First-principles data

At the HSE06 hybrid DFT level, Si on Hf's site next to W on Hf's site in HfZrO4 (Pc) (an ordered alloy, in its lowest form at each charge) (remark: the supercell may bias an open shell's anisotropy; not checked against measurements) shows an ε(+2/+1) − E_VBM at ΔV/V = -1.5% (hydrostatic) of 3.318 eV, a (+2/+1) charge transition level above the VBM at -1% strain under uniaxial stress along [100] of 3.257 eV and a (+2/+1) charge transition level above the VBM at +1% strain under uniaxial stress along [100] of 3.309 eV.

According to HSE06 hybrid DFT, the complex formed by Mg substituting for Ga and Mn substituting for Ga in GaN (lowest-energy structure taken separately for each charge) (remark: not checked against measurements) has an ε(0/-1) − E_VBM at ΔV/V = -1.5% (hydrostatic) of 1.391 eV, an ε(0/-1) − E_VBM at ΔV/V = +1.5% (hydrostatic) of 1.304 eV, a (0/-1) charge transition level above the VBM at -2% biaxial strain in the (001) plane of 1.322 eV, a (0/-1) charge transition level above the VBM at +2% biaxial strain in the (001) plane of 1.151 eV, a thermodynamic transition level (0/-1) relative to the valence band maximum, uniaxial stress along [100] giving -1% strain, energetically preferred orientation of 1.333 eV and a thermodynamic transition level (0/-1) relative to the valence band maximum, uniaxial stress along [100] giving +1% strain, energetically preferred orientation of 1.328 eV.

According to HSE06 hybrid DFT, the complex formed by Ta substituting for Hf and interstitial H in ferroelectric orthorhombic HfO2 (lowest-energy structure taken separately for each charge) (remark: the pair may not be bound; not checked against measurements) has an ε(+2/0) − E_VBM at ΔV/V = -1.5% (hydrostatic) of 3.765 eV, an ε(+2/0) − E_VBM at ΔV/V = +1.5% (hydrostatic) of 3.769 eV, a (+2/0) charge transition level above the VBM at -2% biaxial strain in the (001) plane of 3.740 eV, a (+2/0) charge transition level above the VBM at +2% biaxial strain in the (001) plane of 3.789 eV, a (+2/0) charge transition level above the VBM at -1% strain under uniaxial stress along [100] of 3.726 eV and a (+2/0) charge transition level above the VBM at +1% strain under uniaxial stress along [100] of 3.799 eV.

At the HSE06 hybrid DFT level, the complex formed by F substituting for O and Zr substituting for Al in alpha-Al2O3 (R-3c) (lowest-energy structure taken separately for each charge) (remark: the spin is unsure; the supercell may bias an open shell's anisotropy; not checked against measurements) shows an ε(+1/0) − E_VBM at ΔV/V = -1.5% (hydrostatic) of 6.594 eV, an ε(+1/0) − E_VBM at ΔV/V = +1.5% (hydrostatic) of 6.431 eV, a (+1/0) charge transition level above the VBM at -2% biaxial strain in the (001) plane of 6.359 eV, a thermodynamic transition level (+1/0) relative to the valence band maximum, uniaxial stress along [100] giving -1% strain, energetically preferred orientation of 6.462 eV and a thermodynamic transition level (+1/0) relative to the valence band maximum, uniaxial stress along [100] giving +1% strain, energetically preferred orientation of 6.434 eV.

At the HSE06 hybrid DFT level, the complex formed by S substituting for O and a Si monovacancy in α-quartz SiO2 (P3221) (lowest-energy structure taken separately for each charge) (remark: depends on the cell's size; not checked against measurements) shows an ε(+2/0) − E_VBM at ΔV/V = -1.5% (hydrostatic) of 3.895 eV, an ε(+2/0) − E_VBM at ΔV/V = +1.5% (hydrostatic) of 3.934 eV, a (+2/0) charge transition level above the VBM at -2% biaxial strain in the (001) plane of 3.947 eV, a thermodynamic transition level (+2/0) relative to the valence band maximum, uniaxial stress along [100] giving -1% strain, energetically preferred orientation of 3.921 eV and a thermodynamic transition level (+2/0) relative to the valence band maximum, uniaxial stress along [100] giving +1% strain, energetically preferred orientation of 3.865 eV.

At the HSE06 hybrid DFT level, the complex formed by Ag substituting for Zn and Si substituting for Zn in ZnO (lowest-energy structure taken separately for each charge) (remark: not checked against measurements) shows an ε(+2/+1) − E_VBM at ΔV/V = -1.5% (hydrostatic) of 0.421 eV, an ε(+2/+1) − E_VBM at ΔV/V = +1.5% (hydrostatic) of 0.447 eV, a (+2/+1) charge transition level above the VBM at -2% biaxial strain in the (001) plane of 0.258 eV, a (+2/+1) charge transition level above the VBM at +2% biaxial strain in the (001) plane of 0.594 eV, a thermodynamic transition level (+2/+1) relative to the valence band maximum, uniaxial stress along [100] giving -1% strain, energetically preferred orientation of 0.406 eV and a thermodynamic transition level (+2/+1) relative to the valence band maximum, uniaxial stress along [100] giving +1% strain, energetically preferred orientation of 0.442 eV.

According to HSE06 hybrid DFT, As on Ge's site next to Si on Ge's site in rutile GeO2 (P42/mnm) (in its lowest form at each charge) (remark: its two charges lie on unlike sites or axes; not checked against measurements) has an ε(+1/-1) − E_VBM at ΔV/V = -1.5% (hydrostatic) of 3.691 eV, an ε(+1/-1) − E_VBM at ΔV/V = +1.5% (hydrostatic) of 3.437 eV, a (+1/-1) charge transition level above the VBM at -2% biaxial strain in the (001) plane of 3.742 eV, a (+1/-1) charge transition level above the VBM at +2% biaxial strain in the (001) plane of 3.456 eV, a (+1/-1) charge transition level above the VBM at -1% strain under uniaxial stress along [100] of 3.587 eV and a (+1/-1) charge transition level above the VBM at +1% strain under uniaxial stress along [100] of 3.547 eV.

At the HSE06 hybrid DFT level, the complex formed by P substituting for Si and P substituting for Si in Si2N2O (Cmc21) (lowest-energy structure taken separately for each charge) (remark: not checked against measurements) shows an ε(0/-2) − E_VBM at ΔV/V = -1.5% (hydrostatic) of 5.538 eV, an ε(0/-2) − E_VBM at ΔV/V = +1.5% (hydrostatic) of 5.381 eV, a (0/-2) charge transition level above the VBM at -2% biaxial strain in the (001) plane of 5.613 eV, a (0/-2) charge transition level above the VBM at +2% biaxial strain in the (001) plane of 5.322 eV, a (0/-2) charge transition level above the VBM at -1% strain under uniaxial stress along [100] of 5.500 eV and a (0/-2) charge transition level above the VBM at +1% strain under uniaxial stress along [100] of 5.414 eV.

According to HSE06 hybrid DFT, Al on C's site next to Si on C's site in C (Fd-3m) (in its lowest form at each charge) (remark: the pair may not be bound) has an ε(+1/0) − E_VBM at ΔV/V = -1.5% (hydrostatic) of 2.818 eV, an ε(+1/0) − E_VBM at ΔV/V = +1.5% (hydrostatic) of 2.594 eV, an Ev-referenced +1/0 charge-state transition energy at -2% biaxial strain in the (001) plane, most favourable orientation of 2.816 eV, an Ev-referenced +1/0 charge-state transition energy at +2% biaxial strain in the (001) plane, most favourable orientation of 2.187 eV, a thermodynamic transition level (+1/0) relative to the valence band maximum, uniaxial stress along [110] giving -1% strain, energetically preferred orientation of 2.764 eV and a thermodynamic transition level (+1/0) relative to the valence band maximum, uniaxial stress along [110] giving +1% strain, energetically preferred orientation of 2.619 eV.

According to HSE06 hybrid DFT, the complex formed by Mg substituting for Al and an O monovacancy in rhombohedral LaAlO3 (lowest-energy structure taken separately for each charge) (remark: rough, as the host's stress is far from linear; the supercell may bias an open shell's anisotropy; not checked against measurements) has an ε(0/-1) − E_VBM at ΔV/V = -1.5% (hydrostatic) of 4.138 eV, an ε(0/-1) − E_VBM at ΔV/V = +1.5% (hydrostatic) of 4.127 eV, a (0/-1) charge transition level above the VBM at +2% biaxial strain in the (001) plane of 4.048 eV, a thermodynamic transition level (0/-1) relative to the valence band maximum, uniaxial stress along [100] giving -1% strain, energetically preferred orientation of 4.048 eV and a thermodynamic transition level (0/-1) relative to the valence band maximum, uniaxial stress along [100] giving +1% strain, energetically preferred orientation of 4.085 eV.

According to HSE06 hybrid DFT, the complex formed by a Si monovacancy and interstitial H in 4H-SiC (lowest-energy structure taken separately for each charge) (remark: the spin is unsure; its two charges lie on unlike sites or axes; not checked against measurements) has an ε(-1/-2) − E_VBM at ΔV/V = -1.5% (hydrostatic) of 2.317 eV, an ε(-1/-2) − E_VBM at ΔV/V = +1.5% (hydrostatic) of 2.274 eV, a (-1/-2) charge transition level above the VBM at -2% biaxial strain in the (001) plane of 2.302 eV, a (-1/-2) charge transition level above the VBM at +2% biaxial strain in the (001) plane of 2.121 eV, a thermodynamic transition level (-1/-2) relative to the valence band maximum, uniaxial stress along [100] giving -1% strain, energetically preferred orientation of 2.225 eV and a thermodynamic transition level (-1/-2) relative to the valence band maximum, uniaxial stress along [100] giving +1% strain, energetically preferred orientation of 2.230 eV.

According to HSE06 hybrid DFT, the complex formed by Be substituting for Al and Li substituting for Al in AlN (lowest-energy structure taken separately for each charge) (remark: the spin is unsure; not checked against measurements) has an ε(0/-1) − E_VBM at ΔV/V = -1.5% (hydrostatic) of 0.916 eV, an ε(0/-1) − E_VBM at ΔV/V = +1.5% (hydrostatic) of 0.932 eV, a (0/-1) charge transition level above the VBM at -2% biaxial strain in the (001) plane of 1.168 eV, a (0/-1) charge transition level above the VBM at +2% biaxial strain in the (001) plane of 0.704 eV, a thermodynamic transition level (0/-1) relative to the valence band maximum, uniaxial stress along [100] giving -1% strain, energetically preferred orientation of 0.970 eV and a thermodynamic transition level (0/-1) relative to the valence band maximum, uniaxial stress along [100] giving +1% strain, energetically preferred orientation of 0.877 eV.

At the HSE06 hybrid DFT level, Cr substituting for Ga in GaAs (lowest-energy structure taken separately for each charge) shows an ε(0/-1) − E_VBM at ΔV/V = -1.5% (hydrostatic) of 0.606 eV, an ε(0/-1) − E_VBM at ΔV/V = +1.5% (hydrostatic) of 0.570 eV, an Ev-referenced 0/-1 charge-state transition energy at -2% biaxial strain in the (001) plane, most favourable orientation of 0.584 eV, an Ev-referenced 0/-1 charge-state transition energy at +2% biaxial strain in the (001) plane, most favourable orientation of 0.376 eV, a thermodynamic transition level (0/-1) relative to the valence band maximum, uniaxial stress along [110] giving -1% strain, energetically preferred orientation of 0.533 eV and a thermodynamic transition level (0/-1) relative to the valence band maximum, uniaxial stress along [110] giving +1% strain, energetically preferred orientation of 0.569 eV.